Task: estimate the ωB97M-V//ωB97X-D3(BJ) result for gaseous C2HCl3 (name: trichloroethylene).
Answer: Cl 3p character of the orbital vacated on vertical ionization 52 %, C 2p character of the orbital vacated on vertical ionization 44 %, vacated-MO fraction outside the free atoms' occupied AO shells (vertical ionization) 4 % and RMS radius of the orbital vacated by vertical ionization 1.9 angstrom

Q: What does r2SCAN+rVV10 give for the etch step (*O)SiF3 + CHF3(g) → *OCHF2 + SiF4(g) (CHF3 breaking the last Si-O back bond; once the site has reacted with 2 HF) on F/α-cristobalite SiO2(101) at a coverage of 4.9 nm⁻² (1.63 nm² cell)?
A: The zero-point energy correction to the barrier relative to the adsorbed reactant is -0.05 eV, the ZPE correction to the transition-state energy relative to the separated reactants is -0.03 eV, the ZPE correction to the reactant adsorption energy is 0.02 eV and the zero-point correction ΔE_ZPE to the energy of reaction from isolated reactants to isolated products is 0.00 eV.

Task: estimate the r2SCAN meta-GGA result for As on Si's site next to interstitial C in diamond cubic Si (space group Fd-3m) (net spin 0 μB at charge +1 and 1 μB at charge 0, in a metastable form at charge 0) (remark: such values missed their lab check).
Answer: relaxation energy in charge state +1, from the equilibrium geometry of charge state 0 0.13 eV, HR factor, q = +1, starting at the q = 0 geometry 5.6, ħω_eff, charge state q = +1, along the +1/0 configuration coordinate 23 meV, relaxation energy in charge state 0, from the equilibrium geometry of charge state +1 0.05 eV, HR factor, q = 0, starting at the q = +1 geometry 2.7 and ħω_eff, charge state q = 0, along the +1/0 configuration coordinate 19 meV

Task: estimate the HSE06 hybrid DFT result for Mg on the B site (Mg_B) in cubic BAs (charge -1).
Answer: separation between the magnesium atom and each of its 4 nearest arsenic atoms 2.33 angstrom and harmonic magnesium–arsenic stretch constant for the 4 closest arsenic atoms 11.5 eV/Å²

Task: estimate the transition-state theory on HSE06-D3(BJ)//r2SCAN+rVV10 result for dimethylbis(methylcyclopentadienyl)hafnium adsorbed on OH-terminated amorphous HfO2 (6.7 OH nm⁻²) (1.19 nm² cell) (remark: not checked against measurements; crowded by its periodic images; one patch of a glass that a learned potential made).
Answer: Arrhenius parameter E_a of molecular desorption at 250 °C 1.60 eV, log10 of the rate coefficient for molecular desorption in s⁻¹ at 150 °C -1.0, log10 of the rate coefficient for molecular desorption in s⁻¹ at 250 °C 2.7, log10 of the rate coefficient for molecular desorption in s⁻¹ at 350 °C 5.1 and log10 of the rate coefficient for molecular desorption in s⁻¹ at 450 °C 6.9

Task: estimate the RPBE ΔSCF on r2SCAN+rVV10 geometries result for a Cl atom (bonded to Si) of intact adsorbed SiCl4 on clean (010) face of orthorhombic NiSi (Pnma, shortest axis b) (coverage 0.89 per nm²) (remark: not checked against measurements; the thin slab distorts; the surface is metastable, as it has a lower form; at best metastable, as a reacted form is lower; a charge-transfer final state, so the main line may lie higher).
Answer: ΔBE(Cl 2p3/2) vs. Cl bonded to Si in SiCl4(g) (adsorbate-free surface work function Φ added) -2.55 eV

Q: What does r2SCAN + spin-orbit coupling + Boltzmann transport with a constant relaxation time give for orthorhombic NbRh (space group Pmma) (r2SCAN structure, axes b < c < a) (remark: the same calculation in r2SCAN missed its lab check on Hall coefficients for a constant mean free path)?
A: The initial slope dρ_H/dB of the ordinary Hall resistivity for B ∥ a at 295 K (negative if electron-like) is 0.949 ×10⁻¹⁰ m³/C, the ordinary R_H at 295 K (H ∥ b, low-field limit, negative if electron-like) is 1.99 ×10⁻¹⁰ m³/C, the R_H (ordinary, B → 0, B ∥ c, T = 295 K, negative if electron-like) is 1.54 ×10⁻¹⁰ m³/C and the direction-averaged ordinary low-field Hall coefficient R_H at 295 K (negative for electrons) is 1.50 ×10⁻¹⁰ m³/C.

Task: estimate the r2SCAN+rVV10 result for the P21/c monoclinic phase of HfO2 with In dopants at 6.25% of cation sites and charge-neutralizing O vacancies at 1.56% of sites (clamped to the polar phase's (001) plane at +2% biaxial strain, in its own lowest orientation, one quasi-random Hf30In2O63 cell).
Answer: average Born effective charge of In 3.51 e, average Born effective charge of Hf 5.11 e and average Born effective charge of O -2.54 e

Q: What does HSE06 ΔSCF give for an O atom (bonded to 2 Si at 1.61 to 1.65 Å with an angle of 140°; 3.2 Å from the defect's centre; 0.5 Å into the amorphous Si4O5N2 from the interface) at interstitial H (charge -1; 0.7 Å into the Si from the interface) in a stack of Si4O5N2/Si(001) interface (remark: atoms' shifts narrowly missed their lab check; one small model of the interface)?
A: The O 1s binding energy shift relative to the average inside the defect-free amorphous Si4O5N2 is -1.17 eV.

Task: estimate the HSE06 on r2SCAN geometries result for a Zn atom (bonded to 5 O; to 4 O without the defect; 2.72 Å from the defect) at interstitial H (charge +1; as a hydroxyl; nearest metals Ga at 2.5 Å, Zn at 2.7 Å, In at 2.9 Å, Ga at 3.0 Å and In at 3.0 Å) in amorphous InGaZnO4 with a low mass density of 5.24 g cm⁻³ (remark: such values missed their lab check; a learned potential made the glass; the sign means little, as η is near 1).
Answer: C_Q (e²qQ/h) of ⁶⁷Zn -41.1 MHz

Task: estimate the DFT (PBEsol) result for the hcp Ru(0001) / 14.3 O atoms per nm² / CsCl-type RuAl(110) junction (listed from the bottom up, matched at 15:8 surface cells, strained by up to 2%, close-packed rows parallel) (remark: the same calculation in r2SCAN missed its lab check; an idealized interface; a lower structure may exist).
Answer: smallest work of separation among the possible fracture planes 3.11 J m⁻²

Task: estimate the r2SCAN meta-GGA result for the Σ29 (423)[11-2] symmetric tilt grain boundary in rock-salt TiN.
Answer: shortest N–N interatomic distance 2.42 angstrom, shortest N–Ti interatomic distance 1.96 angstrom and shortest Ti–Ti interatomic distance 2.52 angstrom

Q: What does scalar-relativistic CCSD(T) give for the Li + Mg system (two neutral atoms in free space) (lowest electronic state found, relative to the separate atoms) (remark: not checked against measurements)?
A: The interatomic potential at 0.6 Å is 85.86 eV, the interatomic potential at 0.7 Å is 52.66 eV, the interatomic potential at 0.8 Å is 33.56 eV, the interatomic potential at 0.9 Å is 22.42 eV, the interatomic potential at 1 Å is 15.75 eV and the interatomic potential at 1.1 Å is 11.61 eV.

Task: estimate the r2SCAN meta-GGA result for N_O with added H near the a-HfO2/a-InGaZn4O7 interface (0.5 Å into the amorphous InGaZn4O7 from interface 1) (remark: one site in one model; the passivant doesn't stay bonded at the defect; a nearby site is lower; a lower state of another sort isn't counted; includes a wider rearrangement of the stack; its depth differs with its charge; not checked against measurements).
Answer: energy to release H to an interstitial site 5.8 Å into amorphous InGaZn4O7, Fermi level at the VBM of amorphous InGaZn4O7 2.30 eV

Q: What does r2SCAN meta-GGA give for Zr on the Ca site (Zr_Ca) in fluorite CaF2 (remark: the spin is unsure)?
A: The number of singly occupied orbitals in the +2 charge state is 0.0, the number of singly occupied orbitals in the +1 charge state is 1, the number of singly occupied orbitals in the 0 charge state is 2, the μ_Zr in the PAW sphere at defect charge state q = +1 is 0.76 μ_B and the μ_Zr in the PAW sphere at defect charge state q = 0 is 1.38 μ_B.

Q: What does r2SCAN ΔSCF on r2SCAN+rVV10 geometries give for an O atom (in OH; bonded to H, and to 2 Ru of the surface) of the adsorbed product of the step H2O → OH* + H* (H2O dissociates at a bond to H) on Ru(0001) with a quarter monolayer of atomic oxygen adsorbed at hcp hollows in a (2×2) arrangement (coverage 0.99 per nm²) (remark: not checked against measurements; the product may have lower forms)?
A: The O 1s binding energy shift relative to O bonded to 2 H in gas-phase H2O, with the work function of the adsorbate-free surface added is -3.91 eV, the initial-state contribution to ΔCEBE(O 1s) w.r.t. O bonded to 2 H in an isolated H2O molecule, with the work function φ of the adsorbate-free slab added is 1.42 eV and the O 1s binding-energy shift due to final-state effects, relative to oxygen bonded to 2 hydrogen atoms in gaseous H2O, after adding the work function of the surface without adsorbates is -5.33 eV.